gaseous ZnCl2(thf), name: dichloro(tetrahydrofuran)zinc | G0W0@ωB97X-D3(BJ)//ωB97X-D3(BJ) (remark: not checked against measurements) | IE of occupied level 8, numbered from the top with degenerate levels merged 14.1 eV | IE of occupied level 9, numbered from the top with degenerate levels merged 15.1 eV | IE of occupied level 10, numbered from the top with degenerate levels merged 15.7 eV | IE of occupied level 11, numbered from the top with degenerate levels merged 16.6 eV | IE of occupied level 12, numbered from the top with degenerate levels merged 17.3 eV | IE of occupied level 13, numbered from the top with degenerate levels merged 17.5 eV
gaseous Te(CF3)Cl, name: chloro(trifluoromethyl)tellurium | G0W0@ωB97X-D3(BJ)//ωB97X-D3(BJ) (remark: not checked against measurements) | IE of occupied level 8, numbered from the top with degenerate levels merged 17.1 eV | IE of occupied level 9, numbered from the top with degenerate levels merged 18.5 eV | IE of occupied level 10, numbered from the top with degenerate levels merged 20.5 eV | IE of occupied level 11, numbered from the top with degenerate levels merged 21.3 eV | IE of occupied level 12, numbered from the top with degenerate levels merged 23.7 eV | IE of occupied level 13, numbered from the top with degenerate levels merged 25.8 eV